Computed values

Compound, Symmetry, System, Functional, Remark, Result
3C-carborundum, No. 216, "Be_C, neutral charge state, spin moment 2 μ_B, defect density 1×10²⁰ cm⁻³", HSE06 (partly with r²SCAN force constants) + T-matrix and Boltzmann transport, "the same calculation in r2SCAN missed its lab check; leaves out scattering by the defect's spin or reorientation; from a small supercell, whose images affect the defect strongly", average phonon-defect scattering rate at 2 THz due to force-constant changes only 1.5 ns⁻¹; average phonon-defect scattering rate at 3 THz due to force-constant changes only 13 ns⁻¹; average phonon-defect scattering rate at 4 THz due to force-constant changes only 120 ns⁻¹; average phonon-defect scattering rate at 6 THz due to force-constant changes only 290 ns⁻¹; average phonon-defect scattering rate at 8 THz due to force-constant changes only 210 ns⁻¹; average phonon-defect scattering rate at 12 THz due to force-constant changes only 130 ns⁻¹
solid Ga(C7H9O2)3 (C7H9O2 has SMILES CC(=O)C1=C([O-])CCC1), -, "hypothetical molecular crystal, P21/c, primitive cell containing 4 f.u., structure prototype: the Al analog", rev-vdW-DF2, this method missed its lab check on differences between like compounds; this functional's sublimation energies depend on the pseudopotentials, electronic energy change on sublimation (no vibrational terms) 189.4 kJ/mol; Δ_subH at 298 K (approximated by static Δ_subE − 2RT) 184.5 kJ/mol; cohesive energy of the crystal relative to unrelaxed molecules 195.8 kJ/mol; single-molecule energy change on optimisation in vacuo from the solid-state geometry -6.4 kJ/mol
H-Si(111) surface with each top Si atom singly terminated, -, "etch step (*Si)GeH2F + HCl(g) → *SiH + GeH2ClF(g) (HCl breaking the last Ge-Si back bond), 1.15 nm² supercell", transition-state theory on HSE06-D3(BJ)//r²SCAN+rVV10, r2SCAN+rVV10 missed its lab check on barriers, "log10(r/s⁻¹) for barrier crossing per vacant site from the gas at 1 Torr and 25 °C -19.3; log10(r/s⁻¹) for barrier crossing per vacant site from the gas at 1 Torr and 250 °C -10.1; log10(r/s⁻¹) for barrier crossing per vacant site from the gas at 1 Torr and 600 °C -5.0; log10 of the forward rate constant (s⁻¹) at 25 °C, starting from the adsorbed reactant -14.8; log10 of the forward rate constant (s⁻¹) at 250 °C, starting from the adsorbed reactant -3.4; log10 of the forward rate constant (s⁻¹) at 600 °C, starting from the adsorbed reactant 2.6"
amorphous phase of In-Ga-Zn-O with 2:1:1 cation stoichiometry, -, "O atom (bonded to 3 In and 1 Zn; 2.87 Å from the defect) at interstitial H (charge -1; as a hydroxyl; nearest metals In at 2.6 Å, In at 2.6 Å, Ga at 2.6 Å, In at 3.0 Å and In at 3.1 Å)", r²SCAN, "not checked against measurements; a learned potential made the glass; it may ionize in a larger cell; metals trap two of the electrons, and in HSE06 such forms are almost never as stable as charge +1; includes a lasting rearrangement of the glass; without the cell's charged background, about 0.2 eV higher per unit of positive charge; with the core hole its sign may differ", "O 1s binding energy shift without final-state effects, relative to the O average in the defect-free film 0.21 eV; O 1s binding energy shift without final-state effects, relative to the same atom in the absence of the defect -0.06 eV"
hafnium(IV) silicate (HfSiO4), No. 141, "V_Hf-F_O pair, charge -3, Cs symmetry, atom: the defect's F, with 1 Si and 1 Hf as neighbours", r²SCAN, -, "single-atom spring constant k_max along the stiffest direction with all other atoms clamped 31.1 eV/Å²; on-site IFC (intermediate axis, other atoms fixed) 5.96 eV/Å²; on-site force constant along the softest direction (all other atoms fixed) 3.53 eV/Å²"
gaseous Ni(NH2)2, -, name: diamidonickel, ωB97M-V//ωB97X-D3(BJ), not checked against measurements; spin-contaminated, vertical IP 8.38 eV
S vacancy with added 2 F near the interface of amorphous SiO2 on monolayer MoS2, -, "within 1L MoS2, 1.5 Å away from interface no. 1", TASK, one site in one model; one charge is only metastable; the defect moves or rebonds away from this site; includes a wider rearrangement of the stack; the same calculation in HSE06 missed its lab check, CTL (-1/-2) referenced to the VBM of single-layer MoS2 2.03 eV
Si(ads) on the CsCl-type RuSi(110) surface (Ru/Si termination), -, ideal bulk termination, PBEsol + transition-state theory with r²SCAN vibrations, the same calculation in r2SCAN missed its lab check on pure metals' adatoms, "base-10 logarithm of the defect diffusion coefficient (cm²/s) across [001] at 300 °C -6.2; log10(δD_s / cm³ s⁻¹) at 100 °C across [001], stoichiometric crystal -20.8; log10(δD_s / cm³ s⁻¹) at 300 °C across [001], stoichiometric crystal -17.1; log10(δD_s / cm³ s⁻¹) at 400 °C across [001], stoichiometric crystal -16.0"
polar orthorhombic (Pca21) Hf0.5Zr0.5O2 with Y on 6.25% of the cation sites and compensating vacancies on 1.56% of the O sites, -, "(001) film at -1% biaxial strain, one quasi-random Hf15Zr15Y2O63 cell, uniform polarization reversal with oxygen crossing the cation planes, through Pbcm", LDA, not checked against measurements, "transition-state energy for polarization switching, relative to the initial polar state 147.6 meV per formula unit; energy difference between the reversed and initial states at fixed dopant positions 2.7 meV per formula unit; P_s along c (ΔP/2) 66.7 μC/cm²"
a-SiO_x with x = 1.5 (simulation cell: Si44O66), -, "reaction Si-Si + H2O → Si-OH + H-Si of one molecule with one Si-Si bond, lowest obtained in a survey of bonds of the same type", r²SCAN on r²SCAN+rVV10 geometries, "barely checked against measurements; the glass is a bond-switching model; probably about 0.2 eV too low, to judge by coupled cluster on molecules", energy of the transition state with respect to the separated reactants (free molecule and glass) 1.18 eV
Pt_4/TiN(100) (clean surface), -, most favorable lying-down configuration, r²SCAN+rVV10, -, d_min(Pt-Pt) in the cluster 2.54 Å; nearest-neighbour distance to surface N 2.07 Å; net Bader charge of the cluster -1.96 e; cluster net spin magnetic moment from Hirshfeld analysis 0.0 μB; cluster/support interaction energy with the isolated cluster kept at its adsorbed geometry (positive for attraction) 10.32 eV
amorphous In-Zn oxide (In:Zn = 1:1), -, "Zn atom (bonded to 4 O; 3.37 Å from the defect) at an O vacancy holding one H (charge -1; as H on metal; the missing O was bonded to 1 In and 3 Zn; nearest metals Zn at 1.8 Å, Zn at 2.1 Å, In at 2.2 Å, Zn at 2.4 Å and Zn at 3.3 Å)", r²SCAN, "not checked against measurements; a learned potential made the glass; it may ionize in a larger cell; metals trap two of the electrons, and in HSE06 such forms are almost never as stable as charge +1; without the cell's charged background, about 0.2 eV higher per unit of positive charge; with the core hole its sign may differ", "Zn 1s binding energy shift without final-state effects, relative to the Zn average in the defect-free film -0.53 eV; Zn 1s binding energy shift without final-state effects, relative to the same atom in the absence of the defect -0.03 eV"